Crystal  Symmetry  System  Method  Remark  Result
gas-phase reaction HfI4 + H2O → HfI3(OH) + HI  -  -  PBE0-D3(BJ)  not checked against measurements; the barrier from the reactants' complex may be much higher  one-step barrier height in enthalpy at 298 K with respect to the free reactants 16.6 kJ mol⁻¹; ΔS‡ (298 K, 1 bar), one step, relative to separated reactants -129 J/(mol K)
bare amorphous Al2O3  -  bis(ethylcyclopentadienyl)ruthenium adsorbed on a full inhibitor layer of (dimethylamino)trimethylsilane (bound by SiMe3(NMe2) → SiC4H12N* + CH3*; 0.9 per nm²), 1.11 nm² cell  transition-state theory on r2SCAN+rVV10  not checked against measurements; one patch of a glass that a learned potential made; with estimated vibrations  Arrhenius activation energy E_a,des for desorption of the intact molecule, T = 250 °C 1.11 eV; log10 of the desorption prefactor of the molecularly adsorbed species in s⁻¹ at 250 °C 18.2; log10 of the first-order rate constant for molecular desorption in s⁻¹ at 150 °C 5.0; log10 of the first-order rate constant for molecular desorption in s⁻¹ at 250 °C 7.6; log10 of the first-order rate constant for molecular desorption in s⁻¹ at 350 °C 9.3
TiN(111) + 1 ML O (next-layer N sites) + 1/3 ML H (on O)  -  reaction OH* + EtOH → OEt* + H2O (EtOH = ethanol), in-plane cell area 0.93 nm², pressure of the gas 10 Pa  transition-state theory on optB88-vdW//r2SCAN+rVV10  r2SCAN+rVV10 missed its lab check on sticking probabilities  activation energy for reaction out of the adsorbed state from the Arrhenius equation at 250 °C 2.30 eV; log10(k/s⁻¹) from the adsorbed state at 250 °C -10.0; log10 of the backward rate constant (s⁻¹) at 250 °C -11.6; log10 of the reaction probability at 250 °C -19.6
amorphous In-Zn oxide (In:Zn = 1:3)  -  O atom (bonded to 1 In and 3 Zn; 3.27 Å from the defect) at interstitial H (charge +1; as a hydroxyl; nearest metals Zn at 2.5 Å, Zn at 2.5 Å, Zn at 2.5 Å, Zn at 2.6 Å and Zn at 2.7 Å)  r²SCAN  not checked against measurements; a learned potential made the glass; without the cell's charged background, about 0.2 eV higher per unit of positive charge; with the core hole its sign may differ  O 1s binding energy shift without final-state effects, relative to the O average in the defect-free film -0.32 eV; initial-state O 1s core-level binding energy shift relative to the same atom in the defect-free structure 0.07 eV
gas-phase reaction NbH3Cp2 → NbH2Cp2 + H  -  -  a collision-limit estimate on r2SCAN-D4//PBE0-D3(BJ) with Lindemann falloff  not checked against measurements  upper-limit log10 k (k in s⁻¹) at 300 °C with 100 Pa of N2 as bath gas -5.9
F_O defect in a-In-Zn-O (In/Zn = 1/1)  -  mean over sites, Fermi level at the conduction band minimum, against ½F2 and ½O2  DD-PBE0  a learned potential made the glass; not checked against measurements; some sites trap no further electrons  formation energy of the defect in the +1 charge state -1.06 eV
PhSH adsorbed on bare Co(0001)  -  adsorbed without dissociation, 1.19/nm²  vdW-DF2  the same calculation in r2SCAN+rVV10 missed its lab check; at best metastable, as a reacted form is lower in r2SCAN+rVV10  E_ad (negative values indicate attraction to the surface) -0.76 eV
gas-phase As(OH)⁺ production via e⁻ + As(OH)2 → As(OH)⁺ + OH + 2e⁻  -  -  r2SCAN-D4//ωB97X-D3(BJ)  not checked against measurements  minimum energy thermochemically required for the reaction at 0 K 12.01 eV
amorphous InGaZnO4  -  Zn atom (bonded to 3 O; to 4 O without the defect; 2.57 Å from the defect) at interstitial H (charge -1; as a hydroxyl; nearest metals Zn at 2.1 Å, Ga at 2.4 Å, In at 2.5 Å, Zn at 2.6 Å and Zn at 2.7 Å)  HSE06 on r2SCAN geometries  such values missed their lab check; a learned potential made the glass; metals trap two of the electrons, and in HSE06 such forms are almost never as stable as charge +1; includes a lasting rearrangement of the glass; the sign means little, as η is near 1  ⁶⁷Zn quadrupole coupling constant (C_Q) -15.1 MHz
Mo3Al  Pm-3n  randomly placed Al vacancies, 6.2 per 100 lattice sites, or 25% of the Al sites  GGA-PBEsol  -  density of states at the Fermi level 0.57 states/(eV atom)
Al3Ti  #139  free-standing (101) nanofilm (thickness 0.44 nm), D022 structure, 5 atomic layers, both faces Al-terminated and cut 0.87 Å above the next Al layer, 300 K, current along [010]  RPBE on rescaled r2SCAN geometries  not checked against measurements; functionals differ widely on its moments  conductance per unit width in the ballistic limit (Fermi energy shifted by -0.2 eV) 3.82 G₀/nm; conductance per unit width in the ballistic limit (Fermi energy shifted by -0.1 eV) 3.36 G₀/nm; conductance per unit width in the ballistic limit (Fermi energy shifted by +0.1 eV) 4.07 G₀/nm; conductance per unit width in the ballistic limit (Fermi energy shifted by +0.2 eV) 4.54 G₀/nm
zinc-blende InSb  -  Ti_In defect, μ_i = μ_i(pure element) for every species  HSE  an unsure finite-size correction; a hybrid suits this metal reservoir poorly; not checked against measurements  energy of defect formation with the Fermi level at the gap centre 0.53 eV; favored charge state for the Fermi level at the gap center 0.00 e; formation energy in the 0 charge state with the Fermi level at the valence band maximum 0.53 eV
wurtzite AlN doped with Zr (18.8% of cation sites), charge-compensated by cation vacancies (6.25% of cation sites)  -  0 GPa, Al36Zr9N48 quasirandom supercell, single configuration, one polar domain  LDA  not checked against measurements  piezoelectric stress coefficient e33 2.20 C m⁻²; piezoelectric stress coefficient e31 -0.61 C m⁻²; piezoelectric stress coefficient e15 -0.33 C m⁻²; e31,eff of a substrate-clamped thin film -1.71 C m⁻²
the reaction BBB* → B2* + B* on Si-terminated tetragonal WSi2(112)  -  -  r2SCAN+rVV10//rev-vdW-DF2  not checked against measurements; an adsorbed atom has sunk below the surface  reaction energy with each species adsorbed separately 0.27 eV
gas-phase dissociative electron attachment e⁻ + MoO2(NMe2) → MoO(NMe2)⁻ + O  -  -  CCSD(T)//ωB97X-D3(BJ)  not checked against measurements; some of this molecule's thresholds have a large triples correction  minimum energy thermochemically required for the reaction at 0 K 5.92 eV
aqueous conversion of [Fe(C4H5NO4)(H2O)3]⁺ (octahedral, sextet, ligand bound by 1 amine N and 2 carboxyl O) to [Fe(C4H6NO4)(OH)(H2O)2]⁺ (octahedral, sextet, ligand bound by 1 amine N and 2 carboxyl O, protonated at carboxyl O)  -  balanced by liquid water; ligand, in any protonation state: iminodiacetate  ωB97M-V/SMD//B3LYP-D4 with no outer waters  not checked against measurements  Gibbs energy change under standard-state conditions at 25 °C 18.5 kJ mol⁻¹
non-crystalline Ga-Zn oxide of metal composition Ga:Zn = 1:2  -  Zn atom (neighbours O at 1.96, 1.96, 2.02 and 2.06 Å; nearest metal Zn at 2.79 Å; 4.03 Å from the defect) at an O vacancy (charge +1; the missing O was bonded to 2 Ga and 1 Zn; nearest metals Zn at 1.8 Å, Ga at 1.9 Å, Ga at 2.3 Å, Zn at 2.8 Å and Ga at 3.4 Å)  LAK on r2SCAN geometries  not checked against measurements; a learned potential made the glass; it may ionize in a larger cell; the isotropic part lacks core polarization; this form is never the stable one in HSE06  isotropic ⁶⁷Zn hyperfine coupling constant 19.2 MHz; ⁶⁷Zn hyperfine coupling A_xx (smallest-magnitude principal value) 17.9 MHz; intermediate-magnitude principal value of the ⁶⁷Zn hyperfine tensor 18.9 MHz; ⁶⁷Zn hyperfine tensor eigenvalue of greatest magnitude 20.7 MHz
gas-phase dissociative electron attachment e⁻ + MoOCl(OtBu) → MoCl(OtBu)⁻ + O  -  -  B2GP-PLYP-D3(BJ)//ωB97X-D3(BJ)  not checked against measurements  minimum energy thermochemically required for the reaction at 0 K 5.56 eV
the reaction Rh(C2H4)2(acac)(g) + 8 H2O(g) → Rh(s) + 2 C2H4(g) + 5 CO2(g) + 23/2 H2(g)  -  acac: acetylacetonate  CCSD(T) with measured sublimation enthalpies  -  ΔH(298 K) of reaction 3.62 eV
gaseous Si2Me6  -  name: hexamethyldisilane  ωB97X-D3(BJ)  -  r(Si-C) (center to ligand) 1.881 Å; Si–Si interatomic distance 2.331 Å; C-Si-C angle (at the central atom) 109 degrees; C-Si-Si angle (at the central atom) 110 degrees
Pca2_1 Hf0.5Zr0.5O2 (101) slab in vacuum (16 cation layers)  -  c-axis polarization, alternating hafnium and zirconium planes, uncovered surfaces  LDA on r2SCAN+rVV10 geometries  not checked against measurements  E_rel of the parent crystal (reference: bulk monoclinic P21/c) 43.3 meV per cation
gas-phase dissociation W(NtBu)2(NMe2)2⁺ → W(NtBu)(NMe2)2 + NtBu⁺ (rearranged)  -  -  ωB97M-V//ωB97X-D3(BJ)  not checked against measurements  ΔE of dissociation at 0 K 4.17 eV
gas-phase dissociative ionization e⁻ + PH2(SiMe3) → PH(SiMe3) + H⁺ + 2 e⁻  -  -  B2GP-PLYP-D3(BJ)//ωB97X-D3(BJ)  not checked against measurements  minimum energy thermochemically required for the reaction at 0 K 16.96 eV
Ni2Al3  P-3m1  Al on Ni's site paired with one Ni vacancy  r²SCAN  this method missed its lab check on diffusion in compounds; a lower path may exist  E_m in the basal plane 2.37 eV; sum of defect formation energy and basal-plane migration barrier, stoichiometric crystal at 300 °C 3.58 eV; in-plane (basal) migration barrier E_m (reference: lowest metastable intermediate on the path) 2.20 eV; migration barrier along c 2.70 eV; c-axis diffusion activation energy Q, E_f + E_m, stoichiometric composition at 300 °C 3.92 eV